{"compound": "MgHg3S4", "space_group": "P-43m, no. 215", "system": "H_i", "method": "the study of a defect in DD-RSH-CAM (with r2SCAN+rVV10's lattice and size correction)", "H⁺ interstitial formation energy for EF at the top of the valence band (DD-RSH-CAM, chemical potential set by H2 gas) [eV]": -0.34}
{"compound": "cubic N2O4", "space_group": "Im-3, no. 204", "system": "H_i", "method": "the study of a defect in DD-RSH-CAM (with r2SCAN+rVV10's lattice and size correction)", "H⁺ interstitial formation energy for EF at the top of the valence band (DD-RSH-CAM, chemical potential set by H2 gas) [eV]": -2.88}
{"compound": "InSbS3", "space_group": "Pnma, no. 62", "system": "H_i", "method": "the study of a defect in DD-RSH-CAM (with r2SCAN+rVV10's lattice and size correction)", "H⁺ interstitial formation energy for EF at the top of the valence band (DD-RSH-CAM, chemical potential set by H2 gas) [eV]": -0.51}